First-principles data

C₁₈H₁₅NO₂ (space group #4)
functional: M08-SO
calculated E_gap: 7.26 eV